Simulation summary

| crystal | space group | case | theory | result |
|---|---|---|---|---|
| zinc-blende AlP | F-43m | As on Al's site, charge +2 | r2SCAN | on-site IFC of As (isotropic) 12.9 eV/Å² |
| bixbyite In2O3 | Ia-3 | As on O's site, charge +1, As relaxed off the site | PBEsol | As self-force constant along the softest principal axis 8.7 eV/Å²; on-site IFC of As (intermediate axis) 14.8 eV/Å²; largest eigenvalue of the on-site force-constant matrix of As 22.5 eV/Å² |